First-principles data

intermediate in the aqueous cleavage of the Si-F bond of Si(OH)3-F by acid hydrolysis with H3O⁺, 3 further explicit waters, etchant at 1 mol/L, associative path; at this point: adduct / B3LYP-D4/C-PCM / interatomic distance r(Si-F) for the bond to the departing group 1.668 Å
diamond cubic silicon [#227], Na$_{i}$ defect, most stable configuration of each charge state / DFT-HSE06 / relaxation volume (charge state +1, electron reservoir at the VBM) 14.5 Å3 / V$_{rel}$ (q = +1, E$_{F}$ = CBM) 11.7 Å3 / ∂E^f/∂ε$_{biax}$, (001) plane, tensile ε > 0, q = +1, E$_{F}$ = VBM -112 meV/% / strain sensitivity of the charged-state formation energy at the VBM, q = +1, uniaxial tensile stress along [110], signed per unit tensile strain -52 meV/%
an isolated pair of neutral Be and Sb atoms, lowest electronic state found, head-on collision, by centre-of-mass energy / scalar-relativistic MP2 (remark: not checked against measurements) / minimum interatomic separation R$_{min}$ in a collision at 1 eV 1.777 Å / minimum interatomic separation R$_{min}$ in a collision at 3 eV 1.636 Å / minimum interatomic separation R$_{min}$ in a collision at 10 eV 1.393 Å / minimum interatomic separation R$_{min}$ in a collision at 30 eV 1.100 Å / minimum interatomic separation R$_{min}$ in a collision at 100 eV 0.809 Å / minimum interatomic separation R$_{min}$ in a collision at 300 eV 0.587 Å
corundum (alumina), Mn$_{Al}$ defect, q = +1, S = 3/2, without phonon–carrier scattering, n$_{def}$ = 1×10²⁰ cm⁻³ / HSE06 (partly with r2SCAN force constants) + T-matrix and Boltzmann transport (remark: the same calculation in r2SCAN missed its lab check on dopants that give free carriers; the defect's scattering is probably a little low; leaves out scattering by the defect's spin or reorientation) / average inverse phonon lifetime due to defects at 2 THz 0.15 ns⁻¹ / average inverse phonon lifetime due to defects at 3 THz 0.92 ns⁻¹ / average inverse phonon lifetime due to defects at 4 THz 3.5 ns⁻¹ / average inverse phonon lifetime due to defects at 6 THz 33 ns⁻¹ / average inverse phonon lifetime due to defects at 8 THz 62 ns⁻¹ / average inverse phonon lifetime due to defects at 12 THz 69 ns⁻¹
InGaZnO$_{4}$ in a low-density amorphous state at 5.24 g/cm³, O atom (bonded to 2 Ga and 1 Zn; 2.74 Å from the defect) at interstitial H (charge -1; as H on metal; nearest metals In at 1.7 Å, Ga at 2.7 Å, Zn at 3.0 Å, Zn at 3.3 Å and Ga at 3.5 Å) / HSE06 on r2SCAN geometries (remark: such values missed their lab check; a learned potential made the glass; usually not the lowest form at this charge) / oxygen-17 quadrupolar coupling C_Q 5.77 MHz
pair of neutral Sc and Tl atoms in vacuum, head-on approach along the lowest potential curve found, at the stated c.m. energy / scalar-relativistic ωB97M-V (remark: not checked against measurements) / minimum interatomic separation R$_{min}$ in a collision at 300 eV 0.886 Å / minimum interatomic separation R$_{min}$ in a collision at 1000 eV 0.646 Å / minimum interatomic separation R$_{min}$ in a collision at 3000 eV 0.457 Å
yttrium-doped monoclinic ZrO$_{2}$ (P21/c) with a dopant cation fraction of 6.25%, compensating oxygen vacancies at a site fraction of 1.56% and the dopants filling neighboring cation planes one by one along the polar phase's c direction, relaxed lattice, Zr$_{30}$Y$_{2}$O$_{63}$ simulation cell / DFT (LDA) (remark: not checked against measurements) / total energy relative to the ferroelectric orthorhombic phase (Pca21) -29.6 meV per formula unit
amorphous indium gallium oxide with an atomic In:Ga ratio of 1:1, In atom (with a share of the trapped electrons; neighbours O at 2.18, 2.22, 2.34, 2.35 and 2.51 Å; nearest metal Ga at 3.11 Å; 2.2 Å from the defect) at an O vacancy holding one H (charge -1; as H on metal; the missing O was bonded to 1 In and 2 Ga; nearest metals Ga at 1.9 Å, Ga at 2.0 Å, In at 2.2 Å, In at 3.1 Å and Ga at 3.2 Å) / LAK ΔSCF on r2SCAN geometries (remark: not checked against measurements; a learned potential made the glass; it may ionize in a larger cell; metals trap two of the electrons, and in HSE06 such forms are almost never as stable as charge +1; without the cell's charged background, about 0.2 eV higher per unit of positive charge) / In 3d BE shift vs. mean In BE of the defect-free film -0.80 eV
bare W(110) slab, reaction Mo(NMe2)4 → C8H23MoN4* + H* (by C-H scission; Mo(NMe2)4 = tetrakis(dimethylamido)molybdenum) at a full inhibitor layer of butanethiol (bound by BuSH → C4H9* + S* + ½ H2; 2.7 per nm²), 1.48 nm² surface unit cell / optB88-vdW//r2SCAN+rVV10 (remark: not checked against measurements) / transition-state energy relative to the separated reactants -0.07 eV / activation energy from the adsorbed state 1.11 eV / transition-state destabilization by the inhibitor (positive if raised), inhibited minus uninhibited surface at their respective best sites 3.57 eV / adsorbed-product state energy with respect to the isolated reactants -0.72 eV
aqueous conversion of [Ru(C3H2O4)2(H2O)2]⁻ (octahedral, doublet, ligand bound by 4 carboxyl O) to [Ru(C3H2O4)(C3H3O4)(OH)(H2O)2]⁻ (octahedral, doublet, ligand bound by 3 carboxyl O, protonated at carboxyl O), balanced by liquid water; ligand, in any protonation state: malonate / ωB97M-V/SMD//B3LYP-D4 with no outer waters (remark: not checked against measurements) / Gibbs energy change under standard-state conditions at 25 °C 30.6 kJ/mol
gas-phase reaction ScBr → Sc + Br / a collision-limit estimate on r2SCAN-D4//PBE0-D3(BJ) (remark: not checked against measurements; a ground state's spin is unsure) / log10 of the upper-bound first-order rate constant (s⁻¹) in the high-pressure limit at 200 °C -30.6 / log10 of the upper-bound first-order rate constant (s⁻¹) in the high-pressure limit at 300 °C -22.6 / log10 of the upper-bound first-order rate constant (s⁻¹) in the high-pressure limit at 400 °C -17.0
polar orthorhombic hafnium oxide [#29], Y$_{Hf}$ defect, total magnetic moment 1 μB for q = 0 and 0 μB for q = -1 / DFT-HSE06 (remark: the same atoms are lower as another defect; from an extrapolated curve; such values missed their lab check) / reorganization energy in charge state 0, from the optimized geometry of charge state -1 0.98 eV / electron–phonon coupling strength (Huang–Rhys factor) in charge state 0, from the geometry of charge state -1 30
Ni$_{2}$Al$_{3}$(01$\bar{1}$1) surface [#164], outer planes as cut: Al/Ni/Al/Al at depths of 0.0/0.5/0.9/1.9 Å, axes: 4.0 × 4.0 × 4.9 Å / optB88-vdW//rev-vdW-DF2 (remark: not checked against measurements) / work function Φ 4.63 eV
amorphous SiO$_{2}$ surface at a coverage of 4.1 Si-CH$_{3}$ groups per nm², Si atom (in a molecule with no bond to the surface; bonded to 4 O) of intact adsorbed Si(OEt)4, 0.69 nm⁻² coverage / r2SCAN ΔSCF on r2SCAN+rVV10 geometries (remark: its lab check passed, but had no case like this; one small patch, and a learned potential made the glass) / Si 2p3/2 core-electron binding energy (CEBE) from the adsorbate-free substrate's vacuum level on a scale anchored to one measured line 106.88 eV / Si 2p3/2 core-level shift with respect to the substrate line -1.21 eV / Si 2p3/2 CLS in the initial-state approximation, relative to the substrate peak -1.27 eV / final-state component of the Si 2p3/2 CLS (referenced to the substrate line) 0.06 eV
Ir(111) with adsorbed MoCl$_{5}$ and no other surface species or termination layer, molecular adsorbate, areal density 0.98 nm⁻² / rev-vdW-DF2 (remark: the same calculation in r2SCAN+rVV10 missed its lab check) / electronic adsorption energy ΔE$_{ads}$, exothermic negative -3.60 eV
atomic H adsorbed on Al/Sc-terminated Al3Sc(111) precovered with 10.3 H per nm², 1.16 nm² surface supercell / RPBE//rev-vdW-DF2 (remark: the same calculation in rev-vdW-DF2 missed its lab check on clean surfaces) / formation energy relative to H$_{2}$(g) 0.07 eV / adsorption energy relative to that on the clean surface (positive = destabilized) 0.37 eV
monolayer MoS2, after replacing 11.5 S per nm² by Cl, 1.40 nm² cell / r2SCAN+rVV10 / ⟨q$_{Bader}$⟩, added Cl, CN_Mo = 3 -0.59 e / mean Cl-Mo bond length for added Cl bonded to 3 Mo 2.510 Å
the gas-phase oxidative addition Ru(chd)(CO)2 + H2 → RuH2(chd)(CO)2, chd: 1,3-cyclohexadiene / ωB97X-D3(BJ) (remark: a species has a lower, rearranged form; the path may end in a higher isomer of the product) / S(products) − S(reactants) at 298 K and 1 bar -118.0 J/(mol K) / reaction zero-point energy change ΔE$_{ZPE}$ 14.8 kJ/mol
reaction Ru(EtCp)(dmpd)(g) + 4 H2(g) → Ru(s) + 7 C2H4(g), dmpd: 2,4-dimethylpentadienyl / r2SCAN+rVV10//rev-vdW-DF2 (remark: this method missed its lab check, putting depositions too far uphill) / ZPE-uncorrected reaction energy (electronic energies only) 2.52 eV / thermodynamic driving force as ΔG of reaction at 200 °C, each gas at 1 bar 0.45 eV / thermodynamic driving force as ΔG of reaction at 300 °C, each gas at 1 bar -0.05 eV / thermodynamic driving force as ΔG of reaction at 400 °C, each gas at 1 bar -0.52 eV
bare wurtzite ZnO(10-10), reaction Zn* + H(Me2amd)(g) → Zn(Me2amd)* + H* (on O) (Me2amd = N,N'-dimethylacetamidinate) at a top Zn atom (originally bonded to 3 O), 1.34 nm² cell / r2SCAN+rVV10 (remark: not checked against measurements) / reaction energy for uptake of the ligand -2.41 eV
reaction FeCl$_{2}$(CO)(g) + e⁻ → FeCl$_{2}$⁻(g) + CO(g) / B2GP-PLYP-D3(BJ)//ωB97X-D3(BJ) (remark: not checked against measurements; spin-contaminated) / thermodynamic threshold (T = 0 K) -1.42 eV
fluorinated monoclinic ZrO2(001), with 7.5 bridging F per nm², after adsorbing 5.6 HF per nm², 1.07 nm² cell / r2SCAN+rVV10 (remark: a rebuilt layer, which a real surface needn't reach) / ⟨q$_{Bader}$⟩, added F, CN_Zr = 1 -0.73 e / mean F-Zr bond length for added F bonded to 1 Zr 1.976 Å
BaRh$_{2}$P$_{2}$ [#139], geometry optimized at the r²SCAN level / DFT-HSE06 / ballistic conductance per unit area across the (001) plane 0.422 ×10¹⁵ S/m² / ballistic conductance per unit area across the (100) plane 0.515 ×10¹⁵ S/m² / ballistic conductance per unit area across the (110) plane 0.530 ×10¹⁵ S/m² / ballistic conductance per unit area across the (101) plane 0.517 ×10¹⁵ S/m² / ballistic conductance per unit area across the (111) plane 0.532 ×10¹⁵ S/m²
Si at the Cu site of the metastable Σ5 (310)[001] symmetric tilt boundary in θ-phase CuAl$_{2}$, one segregated atom for every 0.91 nm² of boundary / DFT-PBEsol (remark: not checked against measurements) / Rice-Wang change in work of separation per solute atom, solute at its most stable site on either fracture surface (negative if embrittling) -0.66 eV